crystal  system  functional  remark  result
amorphous indium zinc oxide with an atomic In:Zn ratio of 2:1  In atom (bonded to 5 O at 2.05 to 2.25 Å), non-defective cell, melt-quench realization 7  LAK on r2SCAN geometries  such values missed their lab check, which had only other elements; a learned potential made the glass  ¹¹⁵In NMR quadrupolar coupling parameter C_Q -195 MHz
amorphous In-Ga-Zn oxide (In:Ga:Zn = 2:3:1)  In atom (bonded to 5 O at 2.04 to 2.14 Å), defect-free, quenched sample 5  LAK on r2SCAN geometries  such values missed their lab check, which had only other elements; a learned potential made the glass  ¹¹⁵In NMR quadrupolar coupling parameter C_Q 179 MHz
amorphous In2O3  In atom (bonded to 6 O; 3.94 Å from the defect) at an O vacancy (charge 0; the missing O was bonded to 3 In; nearest metals In at 1.8 Å, In at 2.0 Å, In at 2.6 Å, In at 3.5 Å and In at 3.8 Å)  r2SCAN meta-GGA  such values missed their lab check, which had only other elements; a learned potential made the glass; the structure isn't a minimum in HSE06  ¹¹⁵In NMR quadrupolar coupling parameter C_Q 169 MHz; η_Q 0.81
amorphous In-Ga oxide (In:Ga = 2:1)  In atom (bonded to 6 O; 3.30 Å from the defect) at interstitial H (charge +1; as a hydroxyl; nearest metals In at 2.5 Å, In at 2.6 Å, In at 2.7 Å, In at 2.7 Å and Ga at 3.2 Å)  LAK on r2SCAN geometries  such values missed their lab check, which had only other elements; a learned potential made the glass; the sign means little, as η is near 1  ¹¹⁵In NMR quadrupolar coupling parameter C_Q 212 MHz
amorphous indium gallium oxide with an atomic In:Ga ratio of 3:1  In atom (bonded to 5 O at 2.06 to 2.27 Å), non-defective cell, melt-quench realization 8  LAK on r2SCAN geometries  such values missed their lab check, which had only other elements; a learned potential made the glass  ¹¹⁵In NMR quadrupolar coupling parameter C_Q 383 MHz
amorphous phase of In-Ga-Zn-O with 3:1:1 cation stoichiometry  In atom (bonded to 5 O; 3.00 Å from the defect) at interstitial H (charge -1; as H on metal; nearest metals In at 1.8 Å, In at 2.3 Å, In at 2.7 Å, In at 3.0 Å and Ga at 3.2 Å)  HSE06 on r2SCAN geometries  such values missed their lab check, which had only other elements; a learned potential made the glass; usually not the lowest form at this charge  ¹¹⁵In NMR quadrupolar coupling parameter C_Q 114 MHz
amorphous indium zinc oxide with an atomic In:Zn ratio of 1:1  In atom (bonded to 6 O; 3.33 Å from the defect) at interstitial H (charge -1; as H on metal; nearest metals Zn at 1.6 Å, Zn at 1.7 Å, In at 3.3 Å, Zn at 3.5 Å and In at 3.6 Å)  HSE06 on r2SCAN geometries  such values missed their lab check, which had only other elements; a learned potential made the glass; usually not the lowest form at this charge; the sign means little, as η is near 1  ¹¹⁵In NMR quadrupolar coupling parameter C_Q 222 MHz
amorphous indium zinc oxide with an atomic In:Zn ratio of 5:1  In atom (bonded to 5 O and 1 H; to 5 O without the defect; 1.90 Å from the defect) at interstitial H (charge -1; as H on metal; nearest metals In at 1.8 Å, In at 1.9 Å, Zn at 2.2 Å, Zn at 3.5 Å and In at 3.5 Å)  r2SCAN meta-GGA  such values missed their lab check, which had only other elements; a learned potential made the glass; usually not the lowest form at this charge  ¹¹⁵In NMR quadrupolar coupling parameter C_Q -214 MHz; η_Q 0.86
amorphous In-Ga-Zn oxide (In:Ga:Zn = 2:1:3)  In atom (bonded to 5 O; 3.66 Å from the defect) at interstitial H (charge +1; as a hydroxyl; nearest metals Zn at 2.4 Å, In at 2.7 Å, In at 2.7 Å, Zn at 2.9 Å and Zn at 3.0 Å)  r2SCAN meta-GGA  such values missed their lab check, which had only other elements; a learned potential made the glass; the sign means little, as η is near 1  ¹¹⁵In NMR quadrupolar coupling parameter C_Q 120 MHz; η_Q 0.95
amorphous phase of In-Ga-Zn-O with 1:2:1 cation stoichiometry  In atom (bonded to 6 O; 2.73 Å from the defect) at interstitial H (charge -1; as a hydroxyl; nearest metals Ga at 2.5 Å, In at 2.7 Å, In at 3.0 Å, Ga at 3.1 Å and Zn at 3.1 Å)  HSE06 on r2SCAN geometries  such values missed their lab check, which had only other elements; a learned potential made the glass; it may ionize in a larger cell; metals trap two of the electrons, and in HSE06 such forms are almost never as stable as charge +1  ¹¹⁵In NMR quadrupolar coupling parameter C_Q 163 MHz
amorphous phase of In-Ga-Zn-O with 3:2:1 cation stoichiometry  In atom (bonded to 6 O; 3.49 Å from the defect) at an O vacancy (charge 0; the missing O was bonded to 1 In, 1 Ga and 2 Zn; nearest metals Ga at 1.7 Å, Zn at 2.0 Å, In at 2.4 Å, Zn at 2.5 Å and Ga at 3.2 Å)  HSE06 on r2SCAN geometries  such values missed their lab check, which had only other elements; a learned potential made the glass  ¹¹⁵In NMR quadrupolar coupling parameter C_Q 105 MHz
amorphous In-Ga-Zn oxide (In:Ga:Zn = 1:1:4)  In atom (bonded to 4 O and 1 H; to 5 O without the defect; 1.92 Å from the defect) at an O vacancy holding two H (charge +2; as one H on metal and a hydroxyl; the missing O was bonded to 2 In and 2 Zn; nearest metals In at 1.9 Å, Zn at 2.1 Å, Zn at 2.2 Å, Ga at 3.1 Å and In at 3.2 Å)  r2SCAN meta-GGA  such values missed their lab check, which had only other elements; a learned potential made the glass; the sign means little, as η is near 1  ¹¹⁵In NMR quadrupolar coupling parameter C_Q 189 MHz; η_Q 0.95
amorphous phase of In-Ga-Zn-O with 1:4:1 cation stoichiometry  In atom (bonded to 6 O; 3.10 Å from the defect) at interstitial H (charge -1; as a hydroxyl; nearest metals Ga at 2.3 Å, Ga at 2.5 Å, Ga at 2.5 Å, Ga at 2.6 Å and Ga at 2.7 Å)  r2SCAN meta-GGA  such values missed their lab check, which had only other elements; a learned potential made the glass; it may ionize in a larger cell; metals trap two of the electrons, and in HSE06 such forms are almost never as stable as charge +1  ¹¹⁵In NMR quadrupolar coupling parameter C_Q -84 MHz; η_Q 0.87
amorphous phase of In-Ga-Zn-O with 4:1:1 cation stoichiometry  In atom (bonded to 6 O; 3.82 Å from the defect) at interstitial H (charge +1; as a hydroxyl; nearest metals Ga at 2.6 Å, In at 2.6 Å, In at 2.8 Å, In at 3.0 Å and In at 3.3 Å)  HSE06 on r2SCAN geometries  such values missed their lab check, which had only other elements; a learned potential made the glass; the structure isn't a minimum in HSE06; includes a lasting rearrangement of the glass  ¹¹⁵In NMR quadrupolar coupling parameter C_Q 288 MHz
amorphous In-Zn oxide (In:Zn = 1:2)  In atom (bonded to 5 O; 3.73 Å from the defect) at an O vacancy (charge +2; the missing O was bonded to 2 In and 2 Zn; nearest metals Zn at 2.1 Å, Zn at 2.3 Å, In at 2.4 Å, In at 2.4 Å and Zn at 2.8 Å)  r2SCAN meta-GGA  such values missed their lab check, which had only other elements; a learned potential made the glass; includes a lasting rearrangement of the glass  ¹¹⁵In NMR quadrupolar coupling parameter C_Q -150 MHz; η_Q 0.58
amorphous In-Ga-Zn oxide (In:Ga:Zn = 2:1:2)  In atom (bonded to 5 O; 3.38 Å from the defect) at an O vacancy holding one H (charge -1; as H on metal; the missing O was bonded to 2 In and 1 Ga; nearest metals Ga at 1.6 Å, In at 1.6 Å, In at 2.8 Å, Ga at 3.2 Å and Zn at 3.5 Å)  r2SCAN meta-GGA  such values missed their lab check, which had only other elements; a learned potential made the glass; it may ionize in a larger cell; metals trap two of the electrons, and in HSE06 such forms are almost never as stable as charge +1  ¹¹⁵In NMR quadrupolar coupling parameter C_Q -261 MHz; η_Q 0.86